Formula	Space group	Case	Functional	Largest spin moment on one atom [μB]
(1 0 0)-oriented KNaEuNbO5 surface	#129	t_film = 11.3 Å	HSEsol	6.001